PdRb₂H₆ [Fm-3m]
functional: HSE06
remark: doubtful
hole conductivity effective mass (directional harmonic mean): 4.193 mₑ